Formula & System & Functional & Remark & Mean energy of the second-lowest majority-spin Nb d level in the conduction band relative to the VBM [eV] & Minimum energy of the second-lowest majority-spin Nb d band within the conduction band, measured from the valence-band edge [eV] & Maximum energy of the second-lowest majority-spin Nb d level within the conduction band above the VBM [eV] & Occupation of the second-lowest resonant Nb d level in the conduction band, spin-majority channel [%] & Nb character of the second-lowest majority-spin Nb d resonance in the conduction band [%] \\
\hline
MgZnO₂, Pmc2₁ phase, with 6.25% of Mg replaced by Nb (1.3 × 10^21 cm^-3) & ordered alloy, periodic array of neutral dopants, at the undoped r2SCAN lattice, no spin-orbit coupling & TASK on r²SCAN geometries & not checked against measurements & 6.06 & 5.94 & 6.16 & 0.0 & 51 \\